Within r²SCAN+U+rVV10, Ca2Mn2AsCl5 (P-3m1) is found to have a net moment of 0.00 μB/atom.
Within r²SCAN+rVV10, V2SI2 (P-3m1, trigonal) is found to have a net moment of 0.00 μB/atom.
Within r²SCAN+rVV10, Fr2AgTaS4 (francium silver tantalum sulfide) (C2, monoclinic) is found to have a net moment of 0.00 μB/atom.
Within DFT-PBE, MgTiN2 (P2/c) is found to have a net moment of 0.00 μB/atom.
Within DFT-r2SCAN, the Sr-Yb compound SrYb (Fd-3m, cubic) is found to have a net moment of 0.00 μB/atom.
Within DFT-r2SCAN, MgAu2O4 (magnesium gold oxide) (P-42c, tetragonal) is found to have a net moment of 0.00 μB/atom.
Within DFT-r2SCAN, YPO4 (I41/a, tetragonal) is found to have a net moment of 0.00 μB/atom.
the Cs-Mg-Bi compound CsMgBi (P63/mmc, hexagonal) was studied in DFT-PBE, where its net moment equals 0.00 μB/atom.
Within DFT-r2SCAN, RbAgSe (P4/nmm) is found to have a net moment of 0.00 μB/atom.
Within r²SCAN+rVV10, Na3GdF6 (sodium gadolinium fluoride) (R-3, rhombohedral) (remark: the magnetic order is undecided) is found to have a net moment of 0.70 μB/atom.
Ce2OBr (I-4m2, tetragonal) was studied in r²SCAN+rVV10, where its net moment equals 0.00 μB/atom.
Within DFT-PBE, Zn2AlSi2N5 (P21) is found to have a net moment of 0.00 μB/atom.
Within r²SCAN+U+rVV10, CrVSCl3 (C2/c) is found to have a net moment of 0.00 μB/atom.
MnAs2O4 (P42/mbc, tetragonal) was studied in r²SCAN+U, where its net moment equals 0.00 μB/atom.
Within DFT-r2SCAN, Mn7O8(AsO4) (F-43m, cubic) is found to have a net moment of 1.50 μB/atom.
Ba4PbTe4S (R3m, rhombohedral) was studied in r²SCAN+rVV10, where its net moment equals 0.00 μB/atom.
RbLiBe2O3 (rubidium lithium beryllium oxide) (Cmcm, orthorhombic) was studied in r²SCAN+rVV10, where its net moment equals 0.00 μB/atom.
Within DFT-r2SCAN, the Yb-Cu-Bi compound YbCuBi (P63/mmc, hexagonal) is found to have a net moment of 0.00 μB/atom.
RbCaH3 (rubidium calcium hydride) (Pm-3m, cubic) was studied in DFT-r2SCAN, where its net moment equals 0.00 μB/atom.
Within DFT-r2SCAN, the Mn-Fe-Ga compound Mn4Fe11Ga5 (P4/mmm, tetragonal) is found to have a net moment of 1.99 μB/atom.
Within r²SCAN+rVV10, Bi2BrCl (C2/m, monoclinic) is found to have a net moment of 0.00 μB/atom.
palmierite-type Pb3V2O8 was studied in DFT-PBE, where its net moment equals 0.00 μB/atom.
Within DFT-PBE, AlB2-type LuB2 is found to have a net moment of 0.00 μB/atom.
W3CoB4 (tungsten cobalt boride) (Pmm2, orthorhombic) was studied in DFT-r2SCAN, where its net moment equals 0.00 μB/atom.